Simulation summary

Calculations on tetragonal HfTiN2O (space group I4mm, #107) with r2SCAN yield an energy of formation of -2.4 eV per atom.

With r2SCAN, we obtain for rhombohedral Sb2Ga3P4As (space group R3m, #160) an energy of formation of -0.1 eV per atom.

Calculations on tetragonal Ti2FeAuCo2Al2 (space group P-4m2, #115) with r2SCAN (remark: not the ground state; doubtful: the cell isn't fully relaxed) yield an energy of formation of -0.5 eV per atom.

With LDA, we obtain for orthorhombic TlPS3 (space group Immm, #71) (remark: doubtful: it relaxed to a cell whose proportions differ from the given one's by over 8%) an energy of formation of -0.4 eV per atom.

With LAK, we obtain for BaBiS3 (space group Pm-3m) an energy of formation of -0.9 eV per atom.

With PET-OMAD-S (machine-learned potential), we obtain for rhombohedral InAl6P6Sb (space group R3m, #160) an energy of formation of -0.4 eV per atom.

Calculations on monoclinic InGaB2P4 (space group C2, #5) (C2 order) with PBEsol yield an energy of formation of -0.1 eV per atom.

With HSE06, we obtain for rhombohedral Ag2Cu2Zn (space group R-3m, #166) an energy of formation of 0.0 eV per atom.